{"compound": "rhombohedral bismuth chromite", "space_group": "R3c", "method": "DFT (r2SCAN)", "largest altermagnetic splitting [eV]": 0.24, "mean altermagnetic splitting [eV]": 0.043, "lead of the best altermagnetic order over the best other [meV per magnetic atom]": 5.2}